Ni3O4 (space group Fd-3m); r²SCAN; maximum local magnetic moment 1.70 Bohr magnetons; saturation magnetization 0.00 T; absolute spin polarisation at the Fermi level 100 %; energy of the lowest non-ferromagnetic order relative to the ferromagnetic state -279 meV per magnetic atom
Ba2LaAl3 (space group P63/mmc); GGA-PBE; E<sub>f</sub> -0.1 eV/atom
Li<sub>9</sub>Al<sub>4</sub> (space group C2/m, #12); GGA-PBE; ρ<sub>calc</sub> 1.31 g/cm³; formation energy with respect to competing phases -3 meV atom⁻¹; cohesive energy 2.33 eV/atom; density of states at the Fermi level 0.24 per eV per atom
Cl6 Mo1 Na1 V1 (space group P312); r2SCAN+U+rVV10; net spin moment 0.0 μB per atom
YCu<sub>2</sub> (10-11) surface (space group P6/mmm, #191); r²SCAN; surface formation energy 1.2 J/m^2
CmTeCl (space group P4/nmm, #129); r2SCAN+rVV10; mean atomic volume 26 Å³ per atom
CuNb2Se4 (space group P3m1); r2SCAN+rVV10; E<sub>f</sub> -0.8 eV/atom
RbBi3F10 (space group Fm-3m); r²SCAN; mean atomic volume 16 Å³ per atom
NaTa(BO<sub>3</sub>)<sub>2</sub> (space group R-3, #148); r²SCAN; ρ<sub>calc</sub> 4.88 g/cm³; formation energy with respect to competing phases 20 meV atom⁻¹; cohesive energy 6.58 eV/atom
boron thiophosphate (space group P-43n, #218); r2SCANh; E<sub>f</sub> -0.3 eV/atom
WCoB<sub>2</sub> (space group Pnma, #62); r²SCAN; ρ<sub>calc</sub> 12.20 g/cm³; cohesive energy 6.56 eV/atom; density of states at the Fermi level 0.49 per eV per atom
Be2(BO3)F (space group R-3c); r²SCAN; ρ<sub>calc</sub> 2.24 g/cm³; formation energy with respect to competing phases -73 meV atom⁻¹; cohesive energy 6.32 eV/atom
Rb<sub>3</sub>AlC<sub>8</sub>Cl<sub>6</sub> (space group P1, #1); r2SCAN+rVV10; E<sub>f</sub> -1.2 eV/atom
zinc fluoride (space group P3<sub>1</sub>21, #152); GGA-PBE; ρ<sub>calc</sub> 2.97 g/cm³; formation energy with respect to competing phases 84 meV atom⁻¹; cohesive energy 3.35 eV/atom; vs expt.: ZnF2 (P42/mnm): density 5 g/cm³ (298 K), cohesive energy 3.63 eV per atom (heats of formation)
strontium fluoroiodide (space group P4/nmm, #129); HSE06+D3; theoretical lowest direct bandgap 5.33 eV; ρ<sub>calc</sub> 5.14 g/cm³; formation energy with respect to competing phases -57 meV atom⁻¹
Li<sub>4</sub>ZnFe<sub>3</sub>O<sub>8</sub> (space group R-3m, #166); r²SCAN; net spin moment 0.2 μB per atom
Na<sub>5</sub>BaSb<sub>3</sub> (space group P4/mmm, #123); r2SCAN+rVV10; ρ<sub>calc</sub> 3.87 g/cm³; cohesive energy 2.48 eV/atom; density of states at the Fermi level 0.042 per eV per atom
K<sub>2</sub>Mn<sub>3</sub>Br<sub>8</sub> (space group R-3m, #166); PBEsol+DMFT at 600 K; proportion of states on the magnetic ions at that gap's poorer edge 0.0 %
Cs<sub>2</sub>SrMgBi<sub>2</sub> (space group Pccm, #49); GGA-PBE; net spin moment 0.0 μB per atom
LaPt<sub>2</sub>Al (space group Cmcm, #63); GGA-PBEsol; mean atomic volume 20 Å³ per atom
ZrNBr (space group Pmmn); r2SCAN+rVV10; theoretical ΔE (lowest direct gap − fundamental gap, free-standing 1L) 0.00 eV; ionisation energy of a free-standing layer 6.72 eV; ΔE<sub>vac</sub> across an isolated layer 0.00 eV; theoretical bulk-to-monolayer band-gap widening 0.03 eV; areal magnetization of an isolated monolayer 0 μB per nm²
cubic perovskite CsHgF<sub>3</sub> (space group Pm-3m, #221); GGA-PBE; theoretical band gap 0.7 eV
PbAc2MgO6 (space group P21/c); r²SCAN; net spin moment 0.0 μB per atom
thallium(I) orthovanadate (space group Imm2, #44); G₀W₀@r2SCAN; theoretical difference between the direct and fundamental G0W0 band gaps without excitonic effects 0.19 eV
TaRuP (space group Pnma, #62); r²SCAN; E<sub>f</sub> -0.8 eV/atom
Ba<sub>3</sub>Ta<sub>2</sub>O<sub>8</sub> (space group R-3, #148); GGA-PBE; net spin moment 0.0 μB per atom
Bi<sub>2</sub>CoHfO<sub>6</sub> (space group Pc, #7); r2SCAN+U; maximum local magnetic moment 2.64 Bohr magnetons; saturation magnetization 0.00 T; energy of the lowest non-ferromagnetic order relative to the ferromagnetic state -0.6 meV per magnetic atom
spinel cadmium aluminum selenide; r²SCAN; modulus of elasticity in shear 29 GPa; Young's modulus 76 GPa
NbMnNi<sub>2</sub>Sb<sub>2</sub> (space group P-4m2, #115); r²SCAN; net spin moment 0.9 μB per atom
Mn<sub>2</sub>BeB<sub>2</sub> (space group Cmcm, #63); r²SCAN; net spin moment 0.0 μB per atom
Cs<sub>2</sub>Ni(PO<sub>4</sub>)(OH) (space group P2<sub>1</sub>, #4); r²SCAN; mean atomic volume 18 Å³ per atom
Cu<sub>2</sub>Mg<sub>3</sub>S<sub>4</sub> (space group R-3m, #166); GGA-PBEsol; mean atomic volume 16 Å³ per atom